| compound | space group | system | method | result |
|---|---|---|---|---|
| beta-tin Si | - | indium at a substitutional site (InSi), In doping level: 6.25% | PBEsol | lattice constant a 4.828 Å; lattice constant c 2.710 Å; mean distance from the doped site to its 6 nearest neighbours 2.745 Å; change in volume per atom 5.063 % |
| SrCdF4 | R-3m | - | PBEsol | lattice constant a 3.949 Å; lattice constant c 19.21 Å |